First-principles data

Al4B4N5As3 [P3m1] / WC / theoretical band gap 0.00 eV
Tl2SbBi [P4/mmm], +2% uniaxial strain along [001] / DFT-PBEsol / theoretical band gap 0.00 eV
ZrSi2O6 [C222] / HSEsol / theoretical band gap 6.62 eV
Na2VNbO6 [Fm-3m] / DFT-r2SCAN / theoretical band gap 0.87 eV
NiSi2 [Fm-3m], +1% biaxial strain in the (001) plane / DFT-PBE / theoretical band gap 0.00 eV
GeSb2SeTe3, atomically thin sheet / DFT-HSE06 / theoretical band gap 0.41 eV
In6PNAs4 [Pmm2], +1.2% biaxial strain in the (001) plane / DFT-PBE / theoretical band gap 0.00 eV
ordered In0.4Ga0.4Al0.2P [R3m] / HSEsol / theoretical band gap 1.57 eV